Calculations on the reaction Ir(MeCp)(cod)(g) + 9/2 chd(g) → Ir(s) + 9/2 C6H6(g) + 7 C2H4(g) (chd: 1,3-cyclohexadiene, cod: 1,5-cyclooctadiene) with rev-vdW-DF2 (remark: this method missed its lab check, putting depositions too far uphill) yield a reaction energy from total electronic energies of 0.84 eV, a ΔG_rxn (200 °C, each gas at 1 bar) of -4.35 eV, a ΔG_rxn (300 °C, each gas at 1 bar) of -5.33 eV and a ΔG_rxn (400 °C, each gas at 1 bar) of -6.30 eV. Calculations on the overall ALD reaction RuO4(g) + 8 N2H4(g) → Ru(s) + 8 NHNH(g) + 4 H2(g) + 4 H2O(g) with RPBE//rev-vdW-DF2 (remark: this method missed its lab check, putting depositions too far uphill) yield a reaction energy from total electronic energies of 3.93 eV, a ΔG_rxn (200 °C, each gas at 1 bar) of -2.29 eV, a ΔG_rxn (300 °C, each gas at 1 bar) of -3.27 eV and a ΔG_rxn (400 °C, each gas at 1 bar) of -4.26 eV. Calculations on the reaction Rh(acac)(cod)(g) + 23/4 HCHO(g) → Rh(s) + 27/4 CH2CO(g) + CO(g) + 17/4 CH4(g) (acac: acetylacetonate, cod: 1,5-cyclooctadiene) with optB88-vdW//rev-vdW-DF2 (remark: this method missed its lab check, putting depositions too far uphill) yield a reaction energy from total electronic energies of 1.80 eV, a ΔG_rxn (200 °C, each gas at 1 bar) of -3.10 eV, a ΔG_rxn (300 °C, each gas at 1 bar) of -4.01 eV and a ΔG_rxn (400 °C, each gas at 1 bar) of -4.91 eV. With r2SCAN+rVV10//rev-vdW-DF2, we obtain for the reaction MoCl5(g) + 9 SiH3Cl(g) → MoSi2(s) + 7 SiCl2(g) + 27/2 H2(g) (remark: this method missed its lab check, putting depositions too far uphill) a reaction energy from total electronic energies of 6.64 eV, a ΔG_rxn (200 °C, each gas at 1 bar) of -0.21 eV, a ΔG_rxn (300 °C, each gas at 1 bar) of -1.47 eV and a ΔG_rxn (400 °C, each gas at 1 bar) of -2.75 eV. With RPBE//rev-vdW-DF2, we obtain for the reaction MoCp(CO)2(NO)(g) + 3 NH3(g) → Mo(s) + 4 HCN(g) + 3 CO(g) + 5 H2(g) (remark: this method missed its lab check, putting depositions too far uphill) a reaction energy from total electronic energies of 8.47 eV, a ΔG_rxn (200 °C, each gas at 1 bar) of 1.70 eV, a ΔG_rxn (300 °C, each gas at 1 bar) of 0.58 eV and a ΔG_rxn (400 °C, each gas at 1 bar) of -0.55 eV.